Simulation summary

Formula, Symmetry, Method, Result
Pd5Sr2Sb2, P4/mmm, r²SCAN, mean Bader charge (Sr) 1.41 e; mean Bader charge (Pd) -0.57 e; mean Bader charge (Sb) 0.02 e
GaCu6PtBa2, R-3m, r²SCAN, mean Bader charge (Ba) 1.28 e; mean Bader charge (Pt) -1.08 e; mean Bader charge (Cu) -0.22 e; mean Bader charge (Ga) -0.18 e
IrAcH4, C2/c, r²SCAN, mean Bader charge (Ac) 2.06 e; mean Bader charge (Ir) -0.45 e; mean Bader charge (H) -0.40 e
Ag3SbBr2F6, C2/m, r²SCAN, mean Bader charge (Ag) 0.62 e; mean Bader charge (Sb) 3.38 e; mean Bader charge (Br) -0.43 e; mean Bader charge (F) -0.73 e
SnZn2La5, I4/mcm, r²SCAN, mean Bader charge (La) 0.96 e; mean Bader charge (Zn) -1.43 e; mean Bader charge (Sn) -1.95 e
In3La7N2, Cmmm, r²SCAN, mean Bader charge (La) 1.21 e; mean Bader charge (In) -1.59 e; mean Bader charge (N) -1.85 e
AuK3Se13, P2/c, r²SCAN+rVV10, mean Bader charge (K) 0.82 e; mean Bader charge (Au) 0.15 e; mean Bader charge (Se) -0.20 e
Ir3La6Te, P2_1/m, r²SCAN, mean Bader charge (La) 1.29 e; mean Bader charge (Ir) -2.12 e; mean Bader charge (Te) -1.39 e
MnSe5, P2/m, r²SCAN+rVV10, mean Bader charge (Mn) 1.14 e; mean Bader charge (Se) -0.23 e
CeMgN2, Pnma, r²SCAN, mean Bader charge (Ce) 2.00 e; mean Bader charge (Mg) 1.68 e; mean Bader charge (N) -1.84 e
Sr2OI2, Ibam, r²SCAN+rVV10, mean Bader charge (Sr) 1.56 e; mean Bader charge (O) -1.49 e; mean Bader charge (I) -0.81 e
GaSr3Sb3, P2_1/c, r²SCAN+rVV10, mean Bader charge (Sr) 1.42 e; mean Bader charge (Ga) 0.08 e; mean Bader charge (Sb) -1.44 e
AlCr3, Pm-3n, r²SCAN, mean Bader charge (Cr) -0.05 e; mean Bader charge (Al) 0.15 e
SrCuSi3, I4mm, r²SCAN, mean Bader charge (Sr) 1.37 e; mean Bader charge (Cu) -0.44 e; mean Bader charge (Si) -0.31 e
Ti3Ga, Pmmn, r²SCAN, mean Bader charge (Ti) 0.55 e; mean Bader charge (Ga) -1.65 e
Y4Ni2Ru, C2/m, r²SCAN, mean Bader charge (Y) 1.40 e; mean Bader charge (Ni) -1.60 e; mean Bader charge (Ru) -2.38 e